First-principles data

We ran HSE06 on r2SCAN geometries on an O atom (neighbours Ga at 1.88 Å (which has 4 O), Zn at 1.99 Å (4 O), Zn at 2.00 Å (4 O), In at 2.48 Å (5 O); 2.78 Å from the defect) at an O vacancy (charge +1; the missing O was bonded to 2 In and 2 Zn; nearest metals Zn at 1.8 Å, In at 2.0 Å, Zn at 2.1 Å, In at 2.4 Å and Ga at 3.4 Å) in melt-quenched amorphous InGaZnO₄ (quench rate 270 K/ps) (remark: not checked against measurements; a learned potential made the glass; it may ionize in a larger cell; this form is never the stable one in HSE06) and found that its isotropic ¹⁷O hyperfine coupling is -88.0 MHz, its principal ¹⁷O hyperfine value (smallest in size) is -81.0 MHz, its principal ¹⁷O hyperfine value (middle in size) is -81.0 MHz and its principal ¹⁷O hyperfine value (largest in size) is -102 MHz.
We ran HSE06 ΔSCF on r2SCAN+rVV10 geometries on an F atom (bonded to Mo; F-Mo 1.86 Å) of intact adsorbed MoF6 on (-111)-oriented monoclinic HfO₂ after surface hydroxylation (2.3 × 10¹⁴ terminal and 2.3 × 10¹⁴ bridging OH groups/cm²) (coverage 0.76 × 10¹⁴ cm⁻²) (remark: not checked against measurements; partly dissociated, with a bond stretched by over 18%) and found that its core-level F 1s binding-energy shift (relative to F bonded to Mo in gaseous MoF6) is -3.45 eV.
We ran r2SCAN+rVV10//rev-vdW-DF2 on SiH(CH₃)₃ adsorbed on Si-precovered Ru(0001) with 11.8 Si atoms per nm² (slab area 1.02 × 10⁻¹⁴ cm² per cell) (remark: the same calculation in rev-vdW-DF2 missed its lab check on clean surfaces; the surface itself rearranges; the layer rearranges into a lower form than its reference) and found that its adsorption energy (negative if bound) is -0.51 eV.
When the band of the symmetric N-H stretch of weakly hydrogen-bonded NH2 bonded to Si (the higher in wavenumber of 2 such; 3 modes per cell) at the reacting site before the step N-H* + HfCl4 → N-HfCl3* + HCl on α-cristobalite SiO₂(101) surface with 4.9 NH₂/nm² (computational cell 1.6 nm² in area) is calculated with PBEsol (remark: not checked against measurements; one of several forms of this termination; rough, from few k-points), the infrared intensity (per cell, summed over both in-plane directions) is 1100 km/mol.
When the reaction GeH3* → GeH* + H2(g) (elimination from an adsorbed fragment; the group's H leaves with one of its own H atoms) at two bonded surface atoms (Si-GeH3 and Si-H) on H-terminated Si(110) except at the reaction site (slab model with a 1.25 nm² lateral cell) is calculated with ωB97M-V//r2SCAN+rVV10 with a CCSD(T) cluster correction (remark: not checked against measurements; the surface rearranged as it relaxed), the reaction energy (to the separated products) is 1.51 eV, the reaction energy (to the adsorbed products, before desorption) is 1.40 eV and the desorption energy of the gaseous product is 0.11 eV.
We ran optB88-vdW on rev-vdW-DF2 geometries on an ordered monolayer of the carboxylic acid C13H26O2 (R-COOH → RCOO* + ½ H2, R = dodecyl) on bare Cu(100) (3.94 molecules per nm², 1 per cell) (remark: not checked against measurements) and found that its reaction energy per molecule (from the uncoated surface and the gas, negative if favourable) is -2.38 eV.
We ran PBEsol on a lone Mo adatom on an Ru-doped Mo(110) surface (1/4 of top-layer sites substituted) (remark: the same calculation in r2SCAN+rVV10 missed its lab check on metal adatoms; the added element's arrangement is assumed) and found that its adsorption energy from the free atom (negative if bound) is -6.097 eV.
When perovskite SrTiO3 with 3 Ba for Sr in 4 formula units (lowest arrangement found, (111) film at -2% biaxial strain, space group Pm, pseudocubic axes a ≤ b ≤ c, single domain at 0 K and fixed strain) is calculated with LDA (remark: the same calculation in r2SCAN+rVV10 missed its lab check; functionals disagree on how polar it is; for one orientation of the dopants; seems to include a switch that may be irreversible; the cell is polar, so this may be a frozen ferroelectric's response; omits the quantum motion that keeps real SrTiO3 non-polar), the permittivity between fields of ±1 MV/cm (normal to the film) is 303, the polarization induced by 1 MV/cm (normal to the film, in the stiffer sense) is 12.47 μC/cm² and the energy density stored at 1 MV/cm (normal to the film, in the stiffer sense) is 5.00 J/cm³.
When the intermediate formed during Si–O scission of Si(OH)₃-OSi(OH)₃ (SiO₂ model cluster) by OH⁻ in water (4 further explicit waters, etchant at 1 mol/L, associative path; at this point: adduct) is calculated with B3LYP-D4/C-PCM, the Si-O distance (bond to the leaving group) is 1.675 Å.
We ran PBEsol ΔSCF on r2SCAN+rVV10 geometries on an O atom (bonded to S) of intact adsorbed SO2 on bare (110) face of RuAl (coverage 1.00 × 10¹⁴ cm⁻²) (remark: not checked against measurements) and found that its core-level O 1s binding-energy shift (relative to O bonded to S in gaseous SO2, after adding the adsorbate-free surface's work function) is -5.09 eV.
When the isolated neutral Co–Zr diatomic system (zero of energy at infinitely separated atoms, lowest electronic state obtained) is calculated with scalar-relativistic MP2 (remark: not checked against measurements; less sure, as one determinant describes the pair poorly; far from CCSD(T), as second order isn't enough), the interaction energy (1.2 Å apart) is 27.46 eV and the interaction energy (1.8 Å apart) is -7.115 eV.
When NH₂ adsorbate on a substrate-free WSe₂ monolayer (associative (non-dissociative) adsorption at 0.66 nm⁻²) is calculated with ωB97M-V//r2SCAN+rVV10 (remark: not checked against measurements), the adsorption energy (negative if bound) is -0.18 eV.
We ran r2SCAN ΔSCF on r2SCAN+rVV10 geometries on a C atom (bonded to 3 H and Si; one of 6 alike) of intact adsorbed SiMe3(NHSiMe3) on Al₂O₃(0001) (α phase, clean surface) (coverage 0.73 × 10¹⁴ cm⁻²) (remark: not checked against measurements) and found that its core-level C 1s binding-energy shift (relative to C bonded to 3 H and Si in gaseous SiMe3(NHSiMe3)) is -0.39 eV, its initial-state part of the C 1s shift (relative to C bonded to 3 H and Si in gaseous SiMe3(NHSiMe3)) is 0.59 eV and its final-state (screening) part of the C 1s shift (relative to C bonded to 3 H and Si in gaseous SiMe3(NHSiMe3)) is -0.98 eV.
We ran PBEsol on HSE06 geometries on Ta in an interstitial position in beta-Si₃N₄ (space group P6₃/m) (charge +3, spin 1, about S6 symmetry, nucleus: Si with 4 N at 1.73 to 1.75 Å, 5.77 Å from the atom with the most spin, mean of 6 alike) (remark: the isotropic part lacks core polarization) and found that its isotropic ²⁹Si hyperfine coupling a is -0.60 MHz and its axial ²⁹Si hyperfine coupling b (A∥ = a + 2b) is -0.10 MHz.
When layered hexagonal (held flat) AlN with Zn on 16.7% of the cation sites and V on 8.33% of the cation sites (stress-free, one quasi-random Al36Zn8V4N48 cell) is calculated with r2SCAN+rVV10 (remark: the same calculation in HSE06 missed its lab check; a structure wasn't relaxed in its final electronic state; a structure has almost no gap, so the k-mesh may be too coarse), the calculated band gap (counting any defect levels) is 0.00 eV.
When a Si atom (in C6H18N3Si; bonded to 3 N, and to Co of the surface) of reacted SiH(NMe2)3 (split into C6H18N3Si (on Co and Si) and H (on Co)) on (111)-oriented CoSi₂ with a bare surface ending in the atomic planes Si, Co, Si (coverage 0.91 × 10¹⁴ cm⁻²) is calculated with RPBE ΔSCF on r2SCAN+rVV10 geometries (remark: its lab check passed, but had no case like this; other products may be lower), the core-level Si 2p3/2 binding energy (from the Fermi level, calibrated to one measured line) is 101.32 eV and the core-level Si 2p3/2 binding-energy shift (relative to the substrate's own line) is 1.83 eV.